Calculated properties

We ran PBE0-D3(BJ)/SMD//B3LYP-D4 with no outer waters on the aqueous equilibrium [HfF5(H2O)2]⁻ + F⁻ ⇌ [HfF6]²⁻ + 2 H2O (remark: the same calculation in ωB97M-V/SMD missed its lab check; the method's mean absolute error on like measurements is 8.8 log units) and found that its log10 of the complex formation constant at 25 °C is 21.1. We ran PBE0-D3(BJ)/SMD//B3LYP-D4 with 12 explicit outer waters on the aqueous equilibrium [Fe(CN)3(H2O)3]⁻ + CN⁻ ⇌ [Fe(CN)4(H2O)2]²⁻ + H2O (ligand, in any protonation state: cyanide) (remark: the same calculation in ωB97M-V/SMD missed its lab check; the method's mean absolute error on like measurements is 2.2 log units; a species may have a lower form) and found that its log10 of the complex formation constant at 25 °C is 5.4. We ran r2SCAN-D4/SMD//B3LYP-D4 with no outer waters on [Al(H$_2$O)$_6$]³⁺(aq) + CHO$_2$⁻(aq) ⇌ [Al(CHO$_2$)(H$_2$O)$_5$]²⁺(aq) + H$_2$O (ligand, in any protonation state: formate) (remark: the same calculation in ωB97M-V/SMD missed its lab check; the method's mean absolute error on like measurements is 8.8 log units) and found that its log10 of the complex formation constant at 25 °C is 11.9. When C$_6$H$_5$O$_3$⁻ binding to [Ga(H$_2$O)$_6$]³⁺ in water to give [Ga(C$_6$H$_5$O$_3$)(H$_2$O)$_4$]²⁺ with release of 2 H$_2$O (ligand, in any protonation state: maltolate) is calculated with PBE0-D3(BJ)/SMD//B3LYP-D4 with 12 explicit outer waters (remark: the same calculation in ωB97M-V/SMD missed its lab check; the method's mean absolute error on like measurements is 2.2 log units), the log10 of the complex formation constant at 25 °C is 14.9. When the formation of [Bi(HO$_2$)$_2$(H$_2$O$_2$)(OH)] and 3 H$_2$O from [Bi(HO$_2$)$_2$(H$_2$O)$_4$]⁺ and HO$_2$⁻ in aqueous solution (ligand, in any protonation state: peroxide) is calculated with ωB97M-V/C-PCM//B3LYP-D4 with no outer waters (remark: the same calculation in ωB97M-V/SMD missed its lab check), the log10 of the complex formation constant at 25 °C is 22.2. When the ligand substitution [Al(C$_2$H$_3$O$_2$)(H$_2$O)$_5$]²⁺ + C$_2$H$_3$O$_2$⁻ ⇄ [Al(C$_2$H$_3$O$_2$)$_2$(H$_2$O)$_4$]⁺ + H$_2$O in aqueous medium (ligand, in any protonation state: acetate) is calculated with ωB97M-V/SMD//B3LYP-D4 with 12 explicit outer waters (remark: this method missed its lab check; the method's mean absolute error on like measurements is 1.8 log units), the log10 of the complex formation constant at 25 °C is 1.2 and the Δ$_r$G⦵(25 °C) is -6.9 kJ mol⁻¹. We ran LC-ωPBE-D3(BJ)/SMD//B3LYP-D4 with no outer waters on [Au(H$_2$O)$_4$]³⁺(aq) + C$_6$H$_4$N$_3$⁻(aq) ⇌ [Au(C$_6$H$_5$N$_3$)(OH)(H$_2$O)$_2$]²⁺(aq) + H$_2$O (ligand, in any protonation state: benzotriazole) (remark: the same calculation in ωB97M-V/SMD missed its lab check; the method's mean absolute error on like measurements is 8.8 log units) and found that its log10 of the complex formation constant at 25 °C is 45.0. When the ligand exchange reaction [Zn(H$_2$O)$_6$]²⁺ + C$_3$H$_3$NS → [Zn(C$_3$H$_3$NS)(H$_2$O)$_5$]²⁺ + H$_2$O in water (ligand, in any protonation state: thiazole) is calculated with ωB97M-V/SMD//B3LYP-D4 with no outer waters (remark: this method missed its lab check; the method's mean absolute error on like measurements is 8.1 log units), the log10 of the complex formation constant at 25 °C is 0.9 and the Δ$_r$G⦵(25 °C) is -5.3 kJ mol⁻¹. We ran r2SCAN-D4/SMD//B3LYP-D4 with 12 explicit outer waters on the aqueous equilibrium [Ag(NH3)3]⁺ + NH3 ⇌ [Ag(NH3)4]⁺ (remark: the same calculation in ωB97M-V/SMD missed its lab check; the method's mean absolute error on like measurements is 1.9 log units; a species often fell apart among outer waters) and found that its log10 of the complex formation constant at 25 °C is -1.5. When the reaction [Fe(H$_2$O)$_6$]³⁺ + C$_4$H$_4$O$_4$²⁻ ⇌ [Fe(C$_4$H$_5$O$_4$)(OH)(H$_2$O)$_4$]⁺ + H$_2$O in aqueous solution (ligand, in any protonation state: succinate) is calculated with ωB97M-V/C-PCM//B3LYP-D4 with no outer waters (remark: the same calculation in ωB97M-V/SMD missed its lab check), the log10 of the complex formation constant at 25 °C is 44.0. We ran ωB97M-V/SMD//B3LYP-D4 with 12 explicit outer waters on the formation of [Co(C$_2$H$_6$O$_2$)(H$_2$O)$_4$]²⁺ from [Co(H$_2$O)$_6$]²⁺ and C$_2$H$_6$O$_2$ with release of 2 H$_2$O in aqueous solution (ligand, in any protonation state: ethylene glycol) (remark: this method missed its lab check; the method's mean absolute error on like measurements is 1.8 log units; a structure keeps a stray imaginary mode) and found that its log10 of the complex formation constant at 25 °C is 0.6 and its Δ$_r$G⦵(25 °C) is -3.6 kJ mol⁻¹. When the aqueous equilibrium [Zn(H2O)6]²⁺ + CH3O3S⁻ ⇌ [Zn(CH3O3S)(H2O)5]⁺ + H2O (ligand, in any protonation state: methanesulfonate) is calculated with PBE0-D3(BJ)/SMD//B3LYP-D4 with 12 explicit outer waters (remark: the same calculation in ωB97M-V/SMD missed its lab check; the method's mean absolute error on like measurements is 2.2 log units), the log10 of the complex formation constant at 25 °C is 1.1. When the reaction [Fe(H$_2$O)$_6$]²⁺ + C$_6$H$_5$O$_7$³⁻ ⇌ [Fe(C$_6$H$_5$O$_7$)(H$_2$O)$_3$]⁻ + 3 H$_2$O in aqueous solution (ligand, in any protonation state: citrate) is calculated with ωB97M-V/C-PCM//B3LYP-D4 with no outer waters (remark: the same calculation in ωB97M-V/SMD missed its lab check), the log10 of the complex formation constant at 25 °C is 28.1. We ran LC-ωPBE-D3(BJ)/SMD//B3LYP-D4 with no outer waters on [Al(H$_2$O)$_6$]³⁺(aq) + NO$_3$⁻(aq) ⇌ [Al(NO$_3$)(H$_2$O)$_5$]²⁺(aq) + H$_2$O (ligand, in any protonation state: nitrate) (remark: the same calculation in ωB97M-V/SMD missed its lab check; the method's mean absolute error on like measurements is 8.8 log units) and found that its log10 of the complex formation constant at 25 °C is 2.0. We ran PBE0-D3(BJ)/SMD//B3LYP-D4 with 12 explicit outer waters on the aqueous complexation reaction [Fe(H$_2$O)$_6$]3+ + NH$_3$ = [Fe(NH$_3$)(H$_2$O)$_5$]3+ + H$_2$O (remark: the same calculation in ωB97M-V/SMD missed its lab check; the method's mean absolute error on like measurements is 2.2 log units) and found that its log10 of the complex formation constant at 25 °C is 4.1. When the ligand exchange reaction [Co(H$_2$O)$_6$]²⁺ + C$_3$H$_3$NS → [Co(C$_3$H$_3$NS)(H$_2$O)$_5$]²⁺ + H$_2$O in water (ligand, in any protonation state: thiazole) is calculated with ωB97M-V/SMD//B3LYP-D4 with no outer waters (remark: this method missed its lab check; the method's mean absolute error on like measurements is 8.1 log units), the log10 of the complex formation constant at 25 °C is 1.2 and the Δ$_r$G⦵(25 °C) is -6.9 kJ mol⁻¹. When the reaction [Fe(C$_2$O$_4$)(H$_2$O)$_4$]⁺ + C$_2$O$_4$²⁻ ⇌ [Fe(C$_2$O$_4$)$_2$(H$_2$O)$_2$]⁻ + 2 H$_2$O in aqueous solution (ligand, in any protonation state: oxalate) is calculated with ωB97M-V/C-PCM//B3LYP-D4 with no outer waters (remark: the same calculation in ωB97M-V/SMD missed its lab check), the log10 of the complex formation constant at 25 °C is 29.5. When the binding of Cl⁻ to [FeCl(H$_2$O)$_5$]²⁺ in aqueous solution to form [FeCl$_2$(H$_2$O)$_4$]⁺ and H$_2$O is calculated with r2SCAN-D4/SMD//B3LYP-D4 with 12 explicit outer waters (remark: the same calculation in ωB97M-V/SMD missed its lab check; the method's mean absolute error on like measurements is 1.9 log units), the log10 of the complex formation constant at 25 °C is -1.8. We ran LC-ωPBE-D3(BJ)/SMD//B3LYP-D4 with no outer waters on the ligand substitution [In(NO$_3$)(H$_2$O)$_5$]²⁺ + NO$_3$⁻ ⇄ [In(NO$_3$)$_2$(H$_2$O)$_4$]⁺ + H$_2$O in aqueous medium (ligand, in any protonation state: nitrate) (remark: the same calculation in ωB97M-V/SMD missed its lab check; the method's mean absolute error on like measurements is 8.8 log units) and found that its log10 of the complex formation constant at 25 °C is 0.8. We ran r2SCAN-D4/SMD//B3LYP-D4 with 12 explicit outer waters on the ligand exchange reaction [Mn(H$_2$O)$_6$]²⁺ + NH$_3$ → [Mn(NH$_3$)(H$_2$O)$_5$]²⁺ + H$_2$O in water (remark: the same calculation in ωB97M-V/SMD missed its lab check; the method's mean absolute error on like measurements is 1.9 log units) and found that its log10 of the complex formation constant at 25 °C is 3.3. We ran PBE0-D3(BJ)/SMD//B3LYP-D4 with 12 explicit outer waters on the aqueous-phase complexation of [MoF$_5$(H$_2$O)]⁻ with F⁻ yielding [MoF$_6$]²⁻ and H$_2$O (remark: the same calculation in ωB97M-V/SMD missed its lab check; the method's mean absolute error on like measurements is 2.2 log units) and found that its log10 of the complex formation constant at 25 °C is -2.1. When the aqueous equilibrium [MnCl3(H2O)2]⁻ + Cl⁻ ⇌ [MnCl4]²⁻ + 2 H2O is calculated with r2SCAN-D4/SMD//B3LYP-D4 with 12 explicit outer waters (remark: the same calculation in ωB97M-V/SMD missed its lab check; the method's mean absolute error on like measurements is 1.9 log units), the log10 of the complex formation constant at 25 °C is -4.6. We ran ωB97M-V/SMD//B3LYP-D4 with 12 explicit outer waters on the formation of [Ni(C$_{10}$H$_8$N$_2$)(H$_2$O)$_4$]²⁺ from [Ni(H$_2$O)$_6$]²⁺ and C$_{10}$H$_8$N$_2$ with release of 2 H$_2$O in aqueous solution (ligand, in any protonation state: 2,2′-bipyridine) (remark: this method missed its lab check; the method's mean absolute error on like measurements is 1.8 log units) and found that its log10 of the complex formation constant at 25 °C is 9.6 and its Δ$_r$G⦵(25 °C) is -55.0 kJ mol⁻¹. When the reaction [Ga(H$_2$O)$_6$]³⁺ + C$_4$H$_4$O$_4$²⁻ ⇌ [Ga(C$_4$H$_4$O$_4$)(H$_2$O)$_5$]⁺ + H$_2$O in aqueous solution (ligand, in any protonation state: succinate) is calculated with ωB97M-V/SMD//B3LYP-D4 with 12 explicit outer waters (remark: this method missed its lab check; the method's mean absolute error on like measurements is 1.8 log units), the log10 of the complex formation constant at 25 °C is 7.5 and the Δ$_r$G⦵(25 °C) is -43.0 kJ mol⁻¹. We ran ωB97M-V/C-PCM//B3LYP-D4 with no outer waters on the aqueous complexation reaction [Au(NH$_3$)$_2$(H$_2$O)$_2$]3+ + NH$_3$ = [Au(NH$_3$)$_3$(H$_2$O)]3+ + H$_2$O (remark: the same calculation in ωB97M-V/SMD missed its lab check) and found that its log10 of the complex formation constant at 25 °C is 19.8. When the aqueous equilibrium [Y(HO2)(H2O)6]²⁺ + HO2⁻ ⇌ [Y(HO2)2(H2O)5]⁺ + H2O (ligand, in any protonation state: peroxide) is calculated with ωB97M-V/SMD//B3LYP-D4 with 12 explicit outer waters (remark: this method missed its lab check; the method's mean absolute error on like measurements is 1.8 log units), the log10 of the complex formation constant at 25 °C is 4.4 and the Δ$_r$G⦵(25 °C) is -25.3 kJ mol⁻¹. We ran r2SCAN-D4/SMD//B3LYP-D4 with no outer waters on the aqueous equilibrium [Au(H2O)2]⁺ + C2H3N3 ⇌ [Au(C2H3N3)(H2O)]⁺ + H2O (ligand, in any protonation state: 1,2,4-triazole) (remark: the same calculation in ωB97M-V/SMD missed its lab check; the method's mean absolute error on like measurements is 8.8 log units) and found that its log10 of the complex formation constant at 25 °C is 11.6. We ran r2SCAN-D4/SMD//B3LYP-D4 with no outer waters on the binding of F⁻ to [Ba(H$_2$O)$_9$]²⁺ in water to give [BaF(H$_2$O)$_7$]⁺ and 2 H$_2$O (remark: the same calculation in ωB97M-V/SMD missed its lab check; the method's mean absolute error on like measurements is 8.8 log units) and found that its log10 of the complex formation constant at 25 °C is 12.4. When the ligand exchange reaction [Fe(H$_2$O)$_6$]²⁺ + C$_2$H$_3$N$_3$ → [Fe(C$_2$H$_3$N$_3$)(H$_2$O)$_5$]²⁺ + H$_2$O in water (ligand, in any protonation state: 1,2,4-triazole) is calculated with ωB97M-V/SMD//B3LYP-D4 with no outer waters (remark: this method missed its lab check; the method's mean absolute error on like measurements is 8.1 log units), the log10 of the complex formation constant at 25 °C is 1.7 and the Δ$_r$G⦵(25 °C) is -9.4 kJ mol⁻¹. We ran ωB97M-V/C-PCM//B3LYP-D4 with no outer waters on the ligand exchange reaction [Co(H$_2$O)$_6$]²⁺ + C$_2$H$_4$N$_4$ → [Co(C$_2$H$_4$N$_4$)(H$_2$O)$_5$]²⁺ + H$_2$O in water (ligand, in any protonation state: 3-amino-1,2,4-triazole) (remark: the same calculation in ωB97M-V/SMD missed its lab check) and found that its log10 of the complex formation constant at 25 °C is 3.5. When the ligand exchange [Cu(H$_2$O)$_6$]²⁺ + CN⁻ ⇄ [Cu(CN)(H$_2$O)$_4$]⁺ + 2 H$_2$O in aqueous medium (ligand, in any protonation state: cyanide) is calculated with ωB97M-V/SMD//B3LYP-D4 with no outer waters (remark: this method missed its lab check; the method's mean absolute error on like measurements is 8.1 log units), the log10 of the complex formation constant at 25 °C is 14.5 and the Δ$_r$G⦵(25 °C) is -82.8 kJ mol⁻¹. We ran ωB97M-V/SMD//B3LYP-D4 with no outer waters on the ligand exchange [Ca(H$_2$O)$_9$]²⁺ + H$_3$SiO$_4$⁻ ⇄ [Ca(H$_3$SiO$_4$)(H$_2$O)$_6$]⁺ + 3 H$_2$O in aqueous medium (ligand, in any protonation state: silicate) (remark: this method missed its lab check; the method's mean absolute error on like measurements is 8.1 log units) and found that its log10 of the complex formation constant at 25 °C is 8.9 and its Δ$_r$G⦵(25 °C) is -50.7 kJ mol⁻¹.